Simulation summary

According to r2SCAN, the (111) surface of Fe3PtN in Pm-3m has a surface formation energy of 1.99 J/m^2.
According to r2SCAN, K4UO5 in P-1 has a crystallographic density D$_x$ of 4.39 g cm⁻³, an energy relative to competing phases of -42 meV atom⁻¹ and an E$_{coh}$ of 4.78 eV/atom.
According to r2SCAN+rVV10, BeSe$_4$Zn$_3$ in P-43m has an elongation of the equilibrium crystal habit of 1, a degree of flatness of the equilibrium particle shape of 1, a relative area of the most exposed facet family in the Wulff construction of 100 %, an average surface energy of the equilibrium crystal shape of 0.57 J/m^2, a formation energy of a 5 nm nanoparticle of -0.740 eV/atom and a Wulff shape sphericity Ψ of 0.905.
At the r2SCAN level, NaNb$_2$O$_7$Sr$_2$ in I4/mmm shows a site magnetic moment (max.) of 0.15 Bohr magnetons, a J$_s$ of 0.04 T, a modulus of the electron spin polarization P(E$_F$) of 48 % and an energy of the lowest non-ferromagnetic order relative to the ferromagnetic state of 8 meV per magnetic atom.
According to the study of doping limits (r2SCAN, against HSE06's band edges), calcium oxalate (CaC$_2$O$_4$) in Pmna has an n-type doping limit below the conduction band minimum of 0.29 eV.
According to the study of a defect (r2SCAN, against HSE06's band edges), boron on the phosphorus site (B$_\text{P}$) in ordered BeSnAs$_{0.5}$P$_{1.5}$ in C2 has a defect formation energy E$_f$ (E$_F$ at midgap, most favorable chemical potentials) of 3.11 eV and a defect formation energy at mid-gap on the lowest-energy site under the most favorable growth conditions of 3.11 eV.
At the r2SCANh level, ThHf2N4 in Cmcm shows a formation energy from the elements of -1.93 eV/atom.
At the r2SCAN+D4 level, Nd3NSe3 in Pnma shows a formation energy from the elements of -2.12 eV/atom.
At the G0W0 with the Wannier-Mott model (from r2SCAN) level, hexagonal InGaO3 in P63/mmc (remark: estimated for the indirect exciton, with the direct one at 3.84 eV, and with the binding by the Wannier-Mott model) shows a computed G0W0+BSE optical gap of 3.54 eV. Measurements on InGaO3 (β-Ga2O3 type, C2/m) find a band gap of 3.3 eV (approximate).
According to r2SCAN, the (0001) surface of Co3Ga2 in R-3m has a surface formation energy of 1.38 J/m^2.
At the r2SCAN level, a dilute S solute in C$_2$Nb$_2$Ti in C2/c shows a C-site substitutional solution enthalpy of S of -0.71 eV, an E$_{sol}$(S_C) at the solubility limit of 2.18 eV and a volume change per S atom substituting for C of 7.8 Å^3.
According to r2SCAN+rVV10, I$_6$Na$_2$Zr in R-3 has a crystallographic density D$_x$ of 4.41 g cm⁻³, an energy relative to competing phases of -3 meV atom⁻¹ and an E$_{coh}$ of 3.13 eV/atom.
According to r2SCAN, the CGaHf$_3$(010) surface in Cmcm has an E$_{ad}$ of H using r²SCAN of -1.29 eV.
At the r2SCAN level, Li2MnO2 in P-3m1 shows a formation energy from the elements of -1.93 eV/atom.
At the r2SCAN level, Sc16IrC8 in P-3m1 shows a formation energy from the elements of -0.57 eV/atom.
According to r2SCAN, a (110) slab of aluminum antimonide (AlSb) has an E$_{vac}$ − E$_{VBM}$ of 5.08 eV. Experimentally, it has an ionisation energy of 5.22 eV (single crystal, (110) face, 2e+17 carriers per cm³, 300 K, p-type, photoemission threshold).
According to r2SCAN+rVV10, KMgP in P4/nmm has a formation energy from the elements of -0.82 eV/atom.
According to r2SCAN+U, B$_{16}$Ni$_7$O$_{32}$Zn in C2 has a site magnetic moment (max.) of 1.72 Bohr magnetons, a J$_s$ of 0.05 T and an energy of the lowest non-ferromagnetic order relative to the ferromagnetic state of -6 meV per magnetic atom.
At the r2SCAN level, α-cadmium chromate shows a formation energy from the elements of -1.71 eV/atom.
At the r2SCAN level, a neutral vacant nitrogen site (Va$_\text{N}$) in N$_3$ScW in R3c shows a change in total cell magnetization due to one vacancy of 0.00 Bohr magnetons.
According to r2SCAN+rVV10, tetradymite (Bi$_{14}$S$_8$Te$_{13}$) has an average volume per atom of 31.8 Å³/atom.
At the r2SCAN level, zirconium tetrafluoride (ZrF$_4$) in P2$_1$/c shows a bulk modulus of 102 GPa.
According to r2SCAN+rVV10, HLa$_2$OPb in I-4m2 has a bulk modulus of 70 GPa.
At the HSE06 level, Cl$_6$Rh$_2$Se$_9$ in I4$_1$/a shows a computed electronic band gap of 2.53 eV.